Simulation summary

| compound | space group | functional | Drude plasma frequency for E ∥ a [eV] | Drude plasma frequency for E ∥ b [eV] | Drude plasma frequency for E ∥ c [eV] | largest principal plasma frequency [eV] |
|---|---|---|---|---|---|---|
| Bi₃Pb | P-3m1 | r2SCAN+rVV10 | 2.05 | 2.05 | 1.87 | 2.05 |
| TaZnBa₂O₆ | Fm-3m | r2SCAN+rVV10 | 2.35 | 2.35 | 2.35 | 2.35 |